According to DFT (r2SCAN), a neutral rhodium-site vacancy in RhIrBaSi2 (I-4m2) (25-atom cell, from the pure elements) has a formation energy of 2.39 eV.
At the DFT (PBEsol) level, a neutral cadmium-site vacancy in a sheet of CdI2 (36-atom cell, I-rich) shows a formation energy of 1.24 eV.
At the DFT (r2SCAN) level, a neutral fluorine-site vacancy (next to 1 Al and 1 Co) in Al2CoF9 (P-3m1) (36-atom cell, from the pure elements) (remark: doubtful: the reference from which the result counts may be unsound) shows a formation energy of 2.05 eV.
At the DFT (PBEsol) level, a neutral strontium interstitial in Hf3SrN4 (P63/mmc) (48-atom cell, from the pure elements) shows a formation energy of 9.38 eV.
According to DFT (r2SCAN), a neutral silver-site vacancy (next to 7 Ag, 2 Au and 2 Sn) in SnAg7Au3 (P3m1) (33-atom cell, from the pure elements) has a formation energy of 0.42 eV.
According to DFT (r2SCAN), neutral oxygen in an interstitial position in Cu4La3P4 (Immm) (33-atom cell, from the pure elements) has a formation energy of -4.14 eV.
According to SevenNet-0 (machine-learned potential), neutral hydrogen in an interstitial position in In4AuNi (P4/mmm) (24-atom cell, from the pure elements) has a formation energy of 0.29 eV.
At the r2SCAN+rVV10 level, a neutral Ge vacancy (site 1 of 2) in GeSi2 (P2/m) (48-atom cell, Ge-rich) shows a formation energy of 3.77 eV.